Simulation summary

Cleavage fracture on a (100) plane decorated with Cl_N substitutional defects in cubic TiN (titanium mononitride) (Fm-3m) (2.79 Cl per nm² or 1 per 4 primitive cells of the plane, neutral cell, cut between atomic planes 2.12 Å apart, with Ti and N outermost on both sides) was studied in r²SCAN (remark: not checked against measurements), where its change in relaxed work of separation per Cl atom (bulk-to-surface segregation energy, negative if embrittling) equals -4.50 eV, its change in relaxed work of separation ΔW_sep/W_sep,0 relative to the pure crystal equals -68.0 % and its relaxed cleavage energy (sum over both faces) equals 0.945 J/m².